DFT results

r2SCAN+rVV10 run on low-cristobalite SiO₂(101) (single-silanol coverage: 4.9 nm⁻²), band of the O-H stretch of OH bonded to Hf and Si (one mode per cell) at the reacting site before the step Hf-O-H* + SiMe3(NMe2) → Hf-O-SiMe3* + HNMe2 (earlier: HfCl4 binds at O-H and loses Cl as HCl, then H2O replaces the grafted group's Cl with OH, releasing HCl (three times)), 1.6 nm² per periodic cell finished: average bond length for the stretching mode = 0.969 Å, longitudinal Cartesian force constant between the bonded atoms = 46.2 eV/Å²